{"compound": "CdZn3Se2Te2", "space_group": "No. 38", "system": "Al atom occupying a Zn lattice site (site 1 of 2), doped with 16.7% aluminum", "method": "r²SCAN", "lattice parameter a [angstrom]": 4.264, "b-axis length [angstrom]": 8.636, "cell parameter along the c axis [angstrom]": 12.04, "mean distance between the dopant and its 4 nearest neighbours [angstrom]": 2.592, "relative change in mean atomic volume [%]": 2.268}
{"compound": "hexagonal perovskite RbCoCl3", "system": "(11-20) facet, 10.4 Å thin film", "method": "HISS", "net magnetization [Bohr magnetons per atom]": 0.60}
{"compound": "Hf2Ta3V2C7 (hafnium tantalum vanadium carbide)", "space_group": "No. 160", "method": "HSE06", "electronic density of states near the Fermi level (within about 0.4 eV) [states/eV per atom]": 0.256}
{"compound": "intermetallic GdPdCd", "space_group": "No. 189", "method": "PBEsol", "electronic density of states near the Fermi level (within about 0.4 eV) [states/eV per atom]": 1.017, "near-EF spin polarization [%]": -32.69, "max. atomic spin moment ms [μ_B]": 7.035}
{"compound": "intermetallic PdPt9Al6", "space_group": "No. 8", "system": "middle dopant–dopant configuration", "method": "PBEsol", "electronic density of states near the Fermi level (within about 0.4 eV) [states/eV per atom]": 0.296, "pair association energy (negative favors association) [eV]": 0.005}
{"compound": "Ga2PAs", "space_group": "No. 11", "system": "(010) facet, 9.8 Å thin film", "method": "HSE12", "theoretical lowest direct bandgap [eV]": 1.761, "measured": "GaP0.5As0.5 (alloy, F-43m): smallest direct gap 2.04 eV (polycrystal, 1e+17 carriers per cm³, 300 K, electroreflectance)"}
{"compound": "LiCu2AgZrSe4", "space_group": "No. 111", "method": "HSE06", "mass density [g/cm^3]": 5.084, "mean nearest-neighbor separation [angstrom]": 2.541, "lattice parameter a [angstrom]": 5.861, "cell parameter along the c axis [angstrom]": 6.171, "mean bond length at the Ag site for 4-fold coordination [angstrom]": 2.704, "mean bond length at the Cu site for 4-fold coordination [angstrom]": 2.498}
{"compound": "intermetallic Ta2WMn", "space_group": "No. 51", "system": "(001) facet, 8.8 Å thin film", "method": "HISS+SOC", "electronic density of states near the Fermi level (within about 0.2 eV) [states/eV per atom]": 0.447}
{"compound": "Pb2ZrTiO6 (lead zirconium titanium oxide)", "space_group": "No. 160", "system": "In atom occupying a Pb lattice site (site 2 of 2), substitution level 1/8", "method": "r²SCAN", "substitution energy [eV]": 1.14}
{"compound": "Al5As2Sb3", "space_group": "R3m", "system": "(11-20) surface, 8.4 Å film", "method": "PBEsol", "EA [eV]": 4.29}
{"compound": "Sn2SSe3", "space_group": "No. 8", "system": "isolated sheet, 2L", "method": "rVV10", "remark": "doubtful", "ionization potential [eV]": 6.06}
{"compound": "intermetallic Mo4MgAl19", "space_group": "No. 5", "system": "widely separated impurity pair", "method": "HSE03", "electronic density of states near the Fermi level (within about 0.4 eV) [states/eV per atom]": 0.164}
{"compound": "A15 Cr3Rh", "system": "Ca atom occupying a Cr lattice site, substitution level 1/24", "method": "r²SCAN", "remark": "doubtful", "electronic density of states near the Fermi level (within about 0.4 eV) [states/eV per atom]": 0.936, "near-EF spin polarization [%]": 4.69, "total magnetic moment per cell [μ_B]": 5.584, "max. atomic spin moment ms [μ_B]": 2.973}
{"compound": "Y2WO6 (yttrium tungsten oxide)", "space_group": "No. 136", "system": "Ca atom occupying an Y lattice site, substitution level 1/8", "method": "r²SCAN", "remark": "doubtful: the moment doesn't fit the electron count, so bands are partly filled on this k-mesh", "total magnetic moment per cell [μ_B]": 0.781, "max. atomic spin moment ms [μ_B]": 0.060}
{"compound": "Bi2O2Te", "space_group": "No. 139", "system": "Pb atom occupying a Bi lattice site, substitution level 1/10", "method": "HSE06", "remark": "doubtful: it includes the strain energy of another functional's geometry", "substitution energy [eV]": 0.01}
{"compound": "TiPdNi2Ge2 (titanium palladium nickel germanide)", "space_group": "No. 99", "system": "Ga atom occupying a Ge lattice site (next to 4 Ni, 4 Pd and 1 Ti), substitution level 1/8", "method": "r²SCAN", "lattice parameter a [angstrom]": 3.658, "cell parameter along the c axis [angstrom]": 6.227, "mean distance between the dopant and its 9 nearest neighbours [angstrom]": 2.527, "relative change in mean atomic volume [%]": 0.024}